Calculations on BaSnIr2O6 [R-3] with DFT-HSE06 yield a theoretical energy gap of 2.98 eV.
Calculations on La2FeRhO6 [P2_1/c] with r2SCAN+U with independent particles and r2SCAN+U's gap, at long wavelengths yield a Δn(ω→0) in the IPA of 0.021 and a zero-frequency IPA refractive index n(0) of 2.63.
Calculations on ScNb2N2H [P-3m1] with DFT-r2SCAN yield a V/N of 10.6 Å³/atom.
Calculations on CsGaP2 [P2_12_12_1] with DFT-r2SCAN yield a phononic thermal conductivity κ_ph parallel to the crystallographic a axis at 300 K from the BTE at the r2SCAN level of 1.78 W m⁻¹ K⁻¹, a phonon thermal conductivity along b at 300 K from r²SCAN Boltzmann transport calculations of 1.88 W m⁻¹ K⁻¹, a lattice thermal conductivity along [001] at 300 K obtained by solving the BTE with r2SCAN force constants of 0.63 W m⁻¹ K⁻¹, a MFP below which phonons contribute 50% of κ_lat at 300 K (r²SCAN, BTE) of 9.3 nm, an isotopically pure average lattice thermal conductivity at 300 K (r2SCAN, BTE) of 1.44 W m⁻¹ K⁻¹ and a four-phonon scattering fraction for heat-carrying modes at 300 K from the Boltzmann transport equation with r2SCAN of 7.4 %.
Calculations on beta-lithium metagallate with DFT-r2SCAN yield a net spin moment of 0.00 μ_B/atom.
Calculations on Sc6Os6Ge4BAs [P-62m] with DFT-r2SCAN yield a D_calc of 10.62 g/cm³, a cohesive energy (E_coh) of 6.14 eV atom⁻¹ and a total density of states (TDOS) at E_F of 0.248 per eV per atom.
Calculations on BiRh3S6 [P-31c] with DFT-r2SCAN yield a ΔH_f of -0.52 eV atom⁻¹.
Calculations on Se11S [C2] with r2SCAN+rVV10 yield a ΔH_f of 0.01 eV atom⁻¹.